Calculated properties

At the r²SCAN+rVV10 level, tetragonal GeO2(110) with a cubic Au(110) overlayer, coincidence cell 2 shows a shortest film–substrate distance of 2.23 Å and an interface dipole potential of -0.995 eV. At the r²SCAN+rVV10 level, Pnnm CuSe2(101) on I4/mmm SnF4(001) shows a shortest film–substrate distance of 2.90 Å and an interface dipole potential of -1.72 eV. According to r²SCAN+rVV10, rhombohedral ZrCl2(0001) with a trigonal PdTe2(0001) overlayer has a shortest film–substrate distance of 3.57 Å and an interface dipole potential of 0.720 eV. At the r²SCAN+rVV10 level, cubic AlSb(110) with a hexagonal Zr(10-11) overlayer shows a shortest film–substrate distance of 2.82 Å and an interface dipole potential of -0.586 eV.